Ba2TiVS6 [P-3m1], +2.25% biaxial strain in the (0001) plane, other dimensions held; PBEsol; mean distance to the nearest neighbour 2.577 Å; shortest distance from Ba to its first shell of neighbours 3.370 Å; longest distance from Ba to its first shell of neighbours 3.473 Å
NbMoSe2Te2, sheet, +1.5% biaxial strain in its plane; PBEsol; mean distance to the nearest neighbour 2.622 Å; height between the outermost atoms 3.922 Å; shortest distance from Se to its first shell of neighbours 2.531 Å; longest distance from Se to its first shell of neighbours 2.627 Å
TaNb2P3 [Cm], +1.5% shear strain between [001] and [010]; PBEsol; mean distance to the nearest neighbour 2.505 Å; shortest distance from Ta to its first shell of neighbours 2.506 Å; longest distance from Ta to its first shell of neighbours 2.543 Å
aluminium sulphide [#164], on the lattice of Al2Se3; PBE+D3(BJ); mean distance to the nearest neighbour 2.424 Å; mean distance from the S site to its first shell of neighbours 2.524 Å
NiAl [P4/nmm], on the lattice of NiCu; PBEsol; mean distance to the nearest neighbour 2.384 Å; mean distance from the Al site to its 12 nearest neighbours 2.540 Å
half-Heusler TiNiSi, +1.6% uniaxial strain along [111], other dimensions held; PBE; mean distance to the nearest neighbour 2.420 Å; shortest distance from Si to its first shell of neighbours 2.419 Å; longest distance from Si to its first shell of neighbours 2.449 Å
Zn4HgS5 [I-4m2], on the lattice of Cd4HgS5; PBE; mean distance to the nearest neighbour 2.554 Å; mean distance from the Zn site to its 4 nearest neighbours 2.535 Å
SnGeO$_{4}$ [#113], +4.5% shear strain between [001] and [110]; PBEsol; mean distance to the nearest neighbour 1.923 Å; shortest distance from O to its first shell of neighbours 1.874 Å; longest distance from O to its first shell of neighbours 2.088 Å
intermetallic ScMn$_{2}$ [#194], on the lattice of TaMn2; PBEsol; mean distance to the nearest neighbour 2.481 Å; mean distance from the Sc site to its 16 nearest neighbours 2.815 Å
SnSe [Fm-3m], on the lattice of SnS; PBEsol; mean distance to the nearest neighbour 2.869 Å; mean distance from the Se site to its 6 nearest neighbours 2.869 Å
magnesium tin oxide MgSnO$_{2}$ [#156], on the lattice of MgZnO2; PBEsol; mean distance to the nearest neighbour 1.964 Å; mean distance from the Sn site to its 4 nearest neighbours 2.163 Å
nickel gallium arsenide Ni$_{2}$GaAs [#26], +3% shear strain between [010] and [001]; PBE; mean distance to the nearest neighbour 2.363 Å; shortest distance from Ga to its first shell of neighbours 2.371 Å; longest distance from Ga to its first shell of neighbours 2.584 Å
PbTe [P63/mmc], -4.5% biaxial strain in the (0001) plane, other dimensions held; PBE; mean distance to the nearest neighbour 3.211 Å; shortest distance from Pb to its first shell of neighbours 3.211 Å; longest distance from Pb to its first shell of neighbours 3.211 Å
lithium cobalt rhodium oxide Li$_{2}$CoRhO$_{4}$ [#12], -1.5% biaxial strain in the (100) plane, other dimensions held; PBE; mean distance to the nearest neighbour 1.984 Å; shortest distance from Li to its first shell of neighbours 2.071 Å; longest distance from Li to its first shell of neighbours 2.238 Å
Cu$_{3}$CSe [#47], +1.5% uniaxial strain along [100], other dimensions held; PBE; mean distance to the nearest neighbour 2.100 Å; shortest distance from Cu to its first shell of neighbours 1.916 Å; longest distance from Cu to its first shell of neighbours 2.006 Å
Hf$_{2}$SSe$_{2}$Te, sheet, +0.8% biaxial strain in its plane; PBEsol; mean distance to the nearest neighbour 2.624 Å; height between the outermost atoms 3.433 Å; shortest distance from Hf to its first shell of neighbours 2.524 Å; longest distance from Hf to its first shell of neighbours 2.884 Å